compound	symmetry	system	theory	result
TiNbO4	Cmmm	+2.25% shear deformation between [001] and [010]	PBEsol	mean NN distance 1.983 angstrom; d_min(Ti–first shell) 1.970 angstrom; longest Ti bond length in the first coordination shell 1.989 angstrom
InAlP2	P-4m2	+1.6% biaxial strain in the (001) plane, other dimensions held	GFN1-xTB (tight binding)	strain-induced change in total energy 5.665 meV/atom; average in-plane stress (tensile positive) 2.299 GPa
Mg3S2Se	P3m1	-	PW91	calculated lowest direct band-gap energy E_dir 2.662 eV
HfNb2V3N6	P3m1	-	SevenNet-0 (machine-learned potential)	wavenumber of the lowest-lying optical phonon at the Brillouin zone centre (negative if imaginary) -144.9 cm^-1